Simulation summary

When an α-In₂Se₃ vdW bilayer stacked AcBbA BcCaB with fourfold coordination in the two inner cation planes (under a vertical pressure of 1 GPa, sites lettered from the bottom, anions in capitals) is calculated with rev-vdW-DF2 (remark: not checked against measurements; a layer's own planes slip at some shifts, so it may keep its form only by symmetry; sensitive to the choice of valence shells), the interlayer separation measured between the facing planes of atoms is 2.850 angstrom.